Simulation summary

SiH3(NiPr2)/β-Si3N4(0001) (clean surface), 0.67 intact molecules per nm² by r2SCAN+rVV10 (remark: the surface is metastable, as it has a lower form; at best metastable, as a reacted form is lower in r2SCAN+rVV10) → shortest bond from adsorbate H to surface Si 1.64 angstrom, largest Δr(Si–H) upon adsorption 0.082 angstrom, largest Δr(C–H) upon adsorption 0.035 angstrom, largest Δr(Si–N) upon adsorption -0.019 angstrom